Computed values

At the rVV10 level, Sc2SeTe2 (#166) shows an atomic volume of 28.0 Å^3/atom.
At the PBEsol level, La2MnP4Pd3 (#115) (remark: not the ground state; without LO-TO splitting) shows a highest Γ-point phonon frequency of 322 cm^-1.
According to PBEsol, ordered YTa0.5Nb0.5N2O (#6) has a heat of formation of -1.99 eV/atom.
At the HSE06+D3 level, C2H6Hg (P21/c) (on the lattice of C2H6Zn) (remark: doubtful) shows a mh* (harmonic average over directions) of 1.335 m0.
According to HSE06, ordered Cd0.5Zn0.5S0.5Se0.5 (#186) (lattice parameters set to MgZnSSe values) has an average nearest-neighbour interatomic distance of 2.383 Å and a mean Cd-site bond distance (CN = 4) of 2.511 Å.
According to MACE-MPA-0 (machine-learned potential), BaHfNbO6Pb (#131) has an atomic volume of 14.4 Å^3/atom.
According to HSE06, S6Ta3Tl2 (#155) has an atomic volume of 21.6 Å^3/atom.
According to PBEsol, Cd2Hg2S3Se (Pm) (-2.25% biaxial strain in the (010) plane, other dimensions held) (remark: doubtful: the gap is so narrow that the bands may be crossed or inverted) has a calculated energy gap of 0.12 eV.
According to rSCAN, a sheet of Zr3TeSeS4 has a calculated direct band gap of 1.497 eV.
According to r2SCAN+D3(BJ), CaS2 (#205) has a bulk modulus K of 51 GPa.
At the PBEsol level, HfMo4N4 (#87) shows an atomic volume of 10.8 Å^3/atom.
At the LDA level, MnAuCu (I4mm) shows a mean density of states in a window of roughly ±0.2 eV centred on EF of 0.335 states/eV per atom, a mean carrier speed at the Fermi energy of 6.709 10⁵ m/s, an electron spin polarization in an energy window around EF of -4.65 % and a largest single-site spin moment (m_max) of 3.428 μB.